F_O in amorphous In-Ga-Zn-O (In:Ga:Zn = 2:1:2), at an O site originally bonded to Zn at 1.88 Å, Ga at 2.07 Å, In at 2.16 Å, In at 2.34 Å by HSE06 (relaxed in HSE06) (remark: a learned potential made the glass; not checked against measurements; one site in one model) => Fermi level, counted upwards from the conduction band minimum, at which the ion takes two electrons and parts into a neutral O vacancy and a distant ion (charge +1) 0.84 eV